{"formula": "Al(C2H5)3···CF3 pre-reaction complex for gas-phase abstraction leading to Al(CH3CH)(C2H5)2 + CHF3", "case": "doublet", "xc": "PW6B95-D3(BJ)//ωB97X-D3(BJ)", "remark": "not checked against measurements", "enthalpy relative to the separated reactants at 298 K [kJ/mol]": -80.4}
{"formula": "the reactant complex of the gas-phase protolysis Ti(N(CH3)2)2Cl2 + N2H4 → Ti(N(CH3)2)2(NH2NH)Cl + HCl", "case": "singlet", "xc": "PW6B95-D3(BJ)//ωB97X-D3(BJ)", "remark": "not checked against measurements", "enthalpy relative to the separated reactants at 298 K [kJ/mol]": -60.0}
{"formula": "pre-reaction complex of the gas-phase protolysis NbCl5 + PH3 → Nb(PH2)Cl4 + HCl", "case": "singlet", "xc": "ωB97M-V//ωB97X-D3(BJ)", "remark": "not checked against measurements", "enthalpy relative to the separated reactants at 298 K [kJ/mol]": -54.9}
{"formula": "reactant complex of the gas-phase abstraction Rh(EtCp)(chd) + Br → Rh(cyclo[C(CHCH3)CHCHCHCH])(chd) + HBr", "case": "doublet; chd: 1,3-cyclohexadiene", "xc": "PW6B95-D3(BJ)//ωB97X-D3(BJ)", "remark": "not checked against measurements", "enthalpy relative to the separated reactants at 298 K [kJ/mol]": -111.1}
{"formula": "product complex of the gas-phase ligand exchange MoO2(acac)2 + SiH2I2 → MoO2(acac)I + SiH2IOC(CH3)(CHC(CH3)(O))", "case": "singlet; acac: acetylacetonate", "xc": "ωB97M-V//ωB97X-D3(BJ)", "remark": "not checked against measurements", "enthalpy relative to the separated reactants at 298 K [kJ/mol]": -50.1}
{"formula": "product complex for the gas-phase ligand-exchange reaction AlHF2 + SiH4 → AlH2F + SiH3F", "case": "singlet", "xc": "PBE0-D3(BJ)//ωB97X-D3(BJ)", "remark": "not checked against measurements", "enthalpy relative to the separated reactants at 298 K [kJ/mol]": 12.4}
{"formula": "pre-reaction complex of the gas-phase protolysis TaBr5 + PH3 → Ta(PH2)Br4 + HBr", "case": "singlet", "xc": "PBE0-D3(BJ)//ωB97X-D3(BJ)", "remark": "not checked against measurements", "enthalpy relative to the separated reactants at 298 K [kJ/mol]": -74.7}
{"formula": "post-reactive complex in the gas-phase reaction of RuHCl3 with H2 to give RuH2Cl2 and HCl", "case": "singlet", "xc": "PBE0-D3(BJ)//ωB97X-D3(BJ)", "remark": "not checked against measurements; a ground state's spin is unsure", "enthalpy relative to the separated reactants at 298 K [kJ/mol]": 14.8}
{"formula": "reactant complex of the gas-phase ligand exchange CoCl2 + SiH3N(CH3)2 → Co(N(CH3)2)Cl + SiH3Cl", "case": "quartet", "xc": "PW6B95-D3(BJ)//ωB97X-D3(BJ)", "remark": "not checked against measurements", "enthalpy relative to the separated reactants at 298 K [kJ/mol]": -109.5}
{"formula": "product complex for the gas-phase ligand-exchange reaction Ga(CH3)F2 + Al(CH3)3 → Ga(CH3)2F + Al(CH3)2F", "case": "singlet", "xc": "PBE0-D3(BJ)//ωB97X-D3(BJ)", "remark": "not checked against measurements", "enthalpy relative to the separated reactants at 298 K [kJ/mol]": -272.4}
{"formula": "reactant complex of the gas-phase protolysis SiH(N(CH3)2)3 + HCOOH → SiH(N(CH3)2)2(OCHO) + HN(CH3)2", "case": "singlet", "xc": "r2SCAN-D4//ωB97X-D3(BJ)", "remark": "not checked against measurements", "enthalpy relative to the separated reactants at 298 K [kJ/mol]": -45.0}
{"formula": "reactant complex of the gas-phase ligand exchange Pt(CH3)2(cod) + AlI3 → Pt(CH3)(cod)I + Al(CH3)I2", "case": "singlet; cod: 1,5-cyclooctadiene", "xc": "PW6B95-D3(BJ)//ωB97X-D3(BJ)", "remark": "not checked against measurements", "enthalpy relative to the separated reactants at 298 K [kJ/mol]": -103.8}
{"formula": "product complex for the gas-phase ligand-exchange reaction PtF6 + TiCl4 → PtClF5 + TiCl3F", "case": "triplet", "xc": "PBE0-D3(BJ)//ωB97X-D3(BJ)", "remark": "not checked against measurements; strong spin-orbit coupling is left out", "enthalpy relative to the separated reactants at 298 K [kJ/mol]": -208.8}
{"formula": "MoCl4···SiCl3 pre-reaction complex for gas-phase abstraction leading to MoCl3 + SiCl4", "case": "quartet", "xc": "ωB97M-V//ωB97X-D3(BJ)", "remark": "not checked against measurements", "enthalpy relative to the separated reactants at 298 K [kJ/mol]": -46.4}
{"formula": "reactant complex of the gas-phase reaction MoH2Cp2 + Si(OCH3)(OSiH3)3 → MoH2(CH3O)Cp + Si(OSiH3)3(cyclo[CHCHCHCHCH])", "case": "singlet; second reactant: a molecular model of a methoxy group; surface modeled: silica", "xc": "r2SCAN-D4//ωB97X-D3(BJ)", "remark": "not checked against measurements", "enthalpy relative to the separated reactants at 298 K [kJ/mol]": -26.0}
{"formula": "intermediate formed when SiH2Cl2 oxidatively adds to RuCl2(CO)2 in the gas phase to afford RuH(SiHCl2)Cl2(CO)2", "case": "singlet, with both the old and the new bonds", "xc": "PBE0-D3(BJ)//ωB97X-D3(BJ)", "remark": "not checked against measurements", "enthalpy relative to the separated reactants at 298 K [kJ/mol]": -75.7}
{"formula": "intermediate local minimum on the PES of the gas-phase insertion MoBr4 + SiF2 → Mo(SiBrF2)Br3", "case": "triplet, with both the old and the new bonds", "xc": "PW6B95-D3(BJ)//ωB97X-D3(BJ)", "remark": "not checked against measurements", "enthalpy relative to the separated reactants at 298 K [kJ/mol]": -69.2}
{"formula": "RuH2(PF3)4···NH2 pre-reaction complex for gas-phase abstraction leading to RuH(PF3)4 + NH3", "case": "doublet", "xc": "ωB97M-V//ωB97X-D3(BJ)", "remark": "not checked against measurements", "enthalpy relative to the separated reactants at 298 K [kJ/mol]": -12.8}
{"formula": "ligand-exchange intermediate for WOF4(g) + AlI3(g) → WOF3I(g) + AlFI2(g)", "case": "singlet, with both the old and the new bonds, off the path", "xc": "ωB97M-V//ωB97X-D3(BJ)", "remark": "not checked against measurements", "enthalpy relative to the separated reactants at 298 K [kJ/mol]": -83.6}
{"formula": "gas-phase ligand-exchange intermediate for NbBr5 + Al(N(CH3)2)3 → Nb(N(CH3)2)Br4 + Al(N(CH3)2)2Br", "case": "singlet, with both the old and the new bonds", "xc": "r2SCAN-D4//ωB97X-D3(BJ)", "remark": "not checked against measurements", "enthalpy relative to the separated reactants at 298 K [kJ/mol]": -115.6}
{"formula": "the reactant complex of the gas-phase protolysis Nb(N(CH3)2)5 + N2H4 → Nb(N(CH3)2)4(NH2NH) + HN(CH3)2", "case": "singlet", "xc": "r2SCAN-D4//ωB97X-D3(BJ)", "remark": "not checked against measurements", "enthalpy relative to the separated reactants at 298 K [kJ/mol]": -43.5}
{"formula": "product complex of the gas-phase ligand exchange Ni(acac)2 + AlI3 → Ni(acac)I + Al(acac)I2", "case": "triplet; acac: acetylacetonate", "xc": "r2SCAN-D4//ωB97X-D3(BJ)", "remark": "not checked against measurements; a ground state's spin is unsure", "enthalpy relative to the separated reactants at 298 K [kJ/mol]": -202.8}
{"formula": "reactant complex of the gas-phase abstraction Rh(EtCp)(cod) + CH3 → Rh(cyclo[C(CHCH3)CHCHCHCH])(cod) + CH4", "case": "doublet; cod: 1,5-cyclooctadiene", "xc": "ωB97M-V//ωB97X-D3(BJ)", "remark": "not checked against measurements", "enthalpy relative to the separated reactants at 298 K [kJ/mol]": -3.1}
{"formula": "the product complex of the gas-phase ligand exchange PtF6 + SiH2Cl2 → PtClF5 + SiH2ClF", "case": "triplet", "xc": "ωB97M-V//ωB97X-D3(BJ)", "remark": "not checked against measurements; strong spin-orbit coupling is left out", "enthalpy relative to the separated reactants at 298 K [kJ/mol]": -188.7}
{"formula": "pre-reaction complex of the gas-phase protolysis Al(CH3O)Cl2 + CH3OH → Al(CH3O)2Cl + HCl", "case": "singlet", "xc": "ωB97M-V//ωB97X-D3(BJ)", "remark": "not checked against measurements", "enthalpy relative to the separated reactants at 298 K [kJ/mol]": -121.2}
{"formula": "product complex of the gas-phase oxygen transfer Rh(EtCp) + N2O → RhO(EtCp) + N2", "case": "triplet", "xc": "PBE0-D3(BJ)//ωB97X-D3(BJ)", "remark": "not checked against measurements", "enthalpy relative to the separated reactants at 298 K [kJ/mol]": -230.2}
{"formula": "the reactant complex of the gas-phase protolysis WHCp2F + HF → WCp2F2 + H2", "case": "singlet", "xc": "PW6B95-D3(BJ)//ωB97X-D3(BJ)", "remark": "not checked against measurements", "enthalpy relative to the separated reactants at 298 K [kJ/mol]": -58.3}
{"formula": "initial complex of AlH2(C2H5) with BH3 on the gas-phase ligand-exchange pathway to AlH3 + BH2CH2CH3", "case": "singlet", "xc": "PW6B95-D3(BJ)//ωB97X-D3(BJ)", "remark": "not checked against measurements", "enthalpy relative to the separated reactants at 298 K [kJ/mol]": -181.3}
{"formula": "the product complex of the gas-phase silylation Ti(N(CH3)2)2Cl2 + Si2H6 → Ti(N(CH3)2)(SiH3)Cl2 + SiH3N(CH3)2", "case": "singlet", "xc": "PW6B95-D3(BJ)//ωB97X-D3(BJ)", "remark": "not checked against measurements", "enthalpy relative to the separated reactants at 298 K [kJ/mol]": 16.9}
{"formula": "an intermediate of the gas-phase oxidative addition Ir(EtCp)(CO) + SiH2Cl2 → IrH(SiHCl2)(EtCp)(CO)", "case": "triplet, with both the old and the new bonds", "xc": "PBE0-D3(BJ)//ωB97X-D3(BJ)", "remark": "not checked against measurements; strong spin-orbit coupling is left out", "enthalpy relative to the separated reactants at 298 K [kJ/mol]": -33.4}
{"formula": "the product complex of the gas-phase reaction Hf(MeCp)2(CH3)2 + Si(NH2)4 → Hf(MeCp)(CH3)2(NH2) + Si(NH2)3(cyclo[C(CH3)CHCHCHCH])", "case": "singlet; second reactant: a molecular model of an amino group; surface modeled: silicon nitride", "xc": "ωB97M-V//ωB97X-D3(BJ)", "remark": "not checked against measurements", "enthalpy relative to the separated reactants at 298 K [kJ/mol]": 81.9}
{"formula": "pre-reactive complex in the gas-phase reaction of MoBr4 with HN(CH3)2 forming Mo(N(CH3)2)Br3 and HBr", "case": "triplet", "xc": "PW6B95-D3(BJ)//ωB97X-D3(BJ)", "remark": "not checked against measurements", "enthalpy relative to the separated reactants at 298 K [kJ/mol]": -106.4}